DFT results

[HSE] Na2MnF6 (C2/m), on the lattice of Ag2MnF6: computed band gap = 5.29 eV
[MACE-MPA-0 (machine-learned potential)] MnCu₁₄Sn (#123): elastic constant C44 = 72.69 GPa, Poisson's ratio (Hill average) = 0.351, longitudinal speed of sound in a polycrystal = 4.527 km/s, transverse speed of sound in a polycrystal = 2.169 km/s, elastic Debye temperature = 310.4 K
[r²SCAN] BaMg₂P₂O₈ (#147), -3% equibiaxial strain in (0001) (remark: doubtful): hole mass (harmonic mean over directions) = 8.075 m_e
[MS-B86bl] MgGa₂Se₄ (#111), cell parameters taken from MgIn₂Se₄: electron effective mass = 0.17 electron masses
[r²SCAN] Ag₄Cl₂IBr (#42): volume = 29.6 Å³ per atom
[r²SCAN] MoCr₂Ge (#40), -2% equibiaxial strain in (010): lattice constant a = 4.565 Å, lattice constant b = 6.769 Å, lattice constant c = 6.537 Å, density = 8.963 g/cm³, mean distance to the nearest neighbour = 2.376 Å, shortest distance from Mo to its first shell of neighbours = 2.338 Å
[HSE] CrAg3Te4 (Ima2): computed band gap = 0.00 eV
[r²SCAN] BaSc₄O₇ (#59): electron effective mass = 0.56 electron masses
[HSE12s] TlSeS (#14) (remark: doubtful: the cell's symmetry or starting geometry may have kept it from a lower structure): computed band gap = 1.20 eV
[GGA-PBEsol] Cu₃Bi (#166): volume = 15.4 Å³ per atom
[GGA-PBEsol] Bi₂Se₃ (#11): electron effective mass = 0.16 electron masses; vs observed: Bi2Se3 (trigonal, R-3m): electron mass 0.15 m_e (density-of-states)
[GGA-PBEsol] Hf₃VO₈ (#166): formation energy = -3.23 eV per atom
[PET-MAD-S 1.6 (machine-learned potential)] Nb₂MoAu₂ (#139): shear modulus (Hill average) = 46.04 GPa, Young's modulus (Hill average) = 126.5 GPa, elastic constant C11 = 222.6 GPa, elastic constant C12 = 146.1 GPa, elastic constant C13 = 137.4 GPa, elastic constant C33 = 212.2 GPa
[GGA-PBEsol] TaCoAg2Al4 (P4/mmm): density = 7.702 g/cm³, mean distance to the nearest neighbour = 2.725 Å, lattice constant a = 3.908 Å, lattice constant c = 7.955 Å, mean distance from the Ag site to its 12 nearest neighbours = 2.832 Å
[HSE06+D3] CSe₂ (#136), under 4 GPa pressure: computed band gap = 1.98 eV
[SCAN] Al₂Ga₂S₅Se (#5): formation energy = -0.87 eV per atom
[r²SCAN] Ir₆NiRu (#65), -1.2% equibiaxial strain in (001): lattice constant a = 5.324 Å, lattice constant b = 7.524 Å, lattice constant c = 5.423 Å, density = 20.07 g/cm³, mean distance to the nearest neighbour = 2.662 Å, shortest distance from Ru to its first shell of neighbours = 2.662 Å
[BEEF-vdW] LaPdAs (I41md): computed band gap = 0.00 eV
[r²SCAN] AlZrSc5Sn (Amm2), on the lattice of MgZrSc5Sn: density of states within about 0.2 eV of the Fermi level = 1.507 states/eV per atom
[PET-OMat-S (machine-learned potential)] La4Al2O (I4/mmm), +1.2% shear strain between [110] and [001]: energy relative to the unstrained cell = 0.181 meV/atom, shear stress = 0.147 GPa
[HSE] WNi₂Si₃ (#26), +1.5% equibiaxial strain in (100): density of states within about 0.4 eV of the Fermi level = 0.180 states/eV per atom
[GGA-PBEsol] ZrTi₂Mo (#123): formation energy = -0.04 eV per atom
[SevenNet-0 (machine-learned potential)] CrVMoN₃ (#156): volume = 9.3 Å³ per atom
[GGA-PBEsol] YIn2Ga2Sb5 (Immm): volume = 26.4 Å³ per atom
[optB88-vdW] NbW2S3Te3 (Cm), +2.4% biaxial strain in the (100) plane: computed band gap = 0.00 eV
[GGA-PBEsol] Pb2BiTaO6 (C2/m): volume = 14.9 Å³ per atom
[HSE06+D3(BJ)] H₂VO₃ (#15), FM: largest spin moment on one atom = 1.065 μB
[GGA-PBEsol] ZrRuOsAl (#216), cell parameters taken from ZrRuFeAl: density of states within about 0.2 eV of the Fermi level = 0.755 states/eV per atom, mean Fermi velocity = 4.069 10⁵ m/s, shear modulus (Hill average) = 111.8 GPa, Young's modulus (Hill average) = 296.7 GPa, elastic constant C11 = 425.9 GPa, elastic constant C12 = 217.0 GPa
[HSE] MnPd (#123), +2% equibiaxial strain in (001) (remark: not the ground state): density of states within about 0.2 eV of the Fermi level = 0.314 states/eV per atom, spin polarisation near the Fermi level = -18.55 %, largest spin moment on one atom = 4.377 μB; vs observed: unstrained MnPd (CuAuI type, P4/mmm): ordered moment 4.4 μB (for Mn, 298 K, neutron diffraction)
[r²SCAN] Zr₃TiAs₄ (#156): lattice constant a = 3.787 Å, lattice constant c = 12.68 Å, density = 6.551 g/cm³, mean distance to the nearest neighbour = 2.658 Å, shortest distance from As to its first shell of neighbours = 2.550 Å, longest distance from As to its first shell of neighbours = 2.789 Å
[HSE] CdSiN₂ (#122), -1.2% equibiaxial strain in (001): lattice constant a = 4.737 Å, lattice constant c = 8.311 Å, density = 6.001 g/cm³, mean distance to the nearest neighbour = 1.873 Å, shortest distance from Cd to its first shell of neighbours = 2.262 Å, longest distance from Cd to its first shell of neighbours = 2.262 Å
[HISS+SOC] RhPt₂Cu₄Ni (#139), -1.5% equibiaxial strain in (001): computed band gap = 0.00 eV